Compound  System  Method  Remark  Result
elementary step (CH3)3CNH2* → CH3C(CH2)(CH3)NH2* + H* on CO-covered Mo(110) with 10.7 preadsorbed CO per nm²  slab area 1.12 × 10⁻¹⁴ cm² per cell  harmonic transition-state theory on RPBE//rev-vdW-DF2  any barrier to entering the layer is left out; may be too fast, as any rise to the separated fragments isn't counted  log10(reaction probability per collision from the gas) at 300 °C, site blocking by the layer ignored -33.9
bond cleavage in CH3CH2OH* to yield CH2CH2OH* and H* on Rh(111) with an acetylacetonate adlayer of 1.9 ligands nm⁻²  1.57 nm² cell, acac: acetylacetonate  harmonic transition-state theory on rev-vdW-DF2  this method missed its lab check on clean surfaces' barriers; any barrier to entering the layer is left out  log10(reaction probability per collision from the gas) at 300 °C, site blocking by the layer ignored -3.0
dissociation of adsorbed H2 into 2 H adatoms on Ru(0001) with C2H5 preadsorbed at 3.9 nm⁻²  slab area 1.02 × 10⁻¹⁴ cm² per cell  harmonic transition-state theory on r2SCAN+rVV10//rev-vdW-DF2  the same calculation in rev-vdW-DF2 missed its lab check on clean surfaces' barriers; any barrier to entering the layer is left out  log10(reaction probability per collision from the gas) at 300 °C, site blocking by the layer ignored 0.0
reaction Ir(C2H4)2(acac)* → Ir(CH3C(O)CC(CH3)O)(C2H4)2* + H* on Ir(211) precovered with 2.2 Si per nm²  1.82 nm² cell, acac: acetylacetonate  harmonic transition-state theory on RPBE//rev-vdW-DF2  may be too fast, as any rise to the separated fragments isn't counted  log10 of the reactive sticking probability at 300 °C -7.3